compound  space group  theory  theoretical smallest direct gap [eV]
ScAlO₃  No. 167  HSE06+D3(BJ)  5.760